ZrTi2VN4 in R-3m | r2SCAN | computed E_gap 0.00 eV
K4BeP2 in R-3m, (11-20) surface, 8.3 Å film | HSEsol | computed E_gap 0.81 eV
Ta5Ru6Pt in Immm, (001) surface, 6.3 Å film | PBEsol+DMFT | computed E_gap 0.00 eV
CaY3Bi4 in P2/c, (010) surface, 8.8 Å film | HSE06 | computed E_gap 0.00 eV
RuRhZnSn in F-43m, (110) surface, 4.4 Å film | HSE06 | computed E_gap 0.00 eV
Pt2ZnGe2 in P-3m1 | PBEsol | computed E_gap 0.00 eV
Y2PTe in R-3m, (11-20) surface, 4.1 Å film | LDA | computed E_gap 0.00 eV
YAgS2, thin (001)-oriented layer, about 12 Å thick (on the ordered crystal's own axes), with O for the outermost S | HSE06 | computed E_gap 1.81 eV
LiTiSi2O6 pyroxene, (001) surface, 5.0 Å film | HSE12 | computed E_gap 2.55 eV
BaAg2GeS4 in I222, (001) surface, 8.0 Å film | PBEsol | computed E_gap 1.74 eV [expt.: bulk BaAg2GeS4 (tetragonal, I-42m): band gap 2.02 eV]
CaIrB in C2/m, (100) surface, 10.5 Å film | LDA | computed E_gap 0.00 eV
HfZr2 in Cmcm | PBEsol | computed E_gap 0.00 eV [expt.: HfZr2 (phase not stated): band gap 0 eV (a metal, no gap)]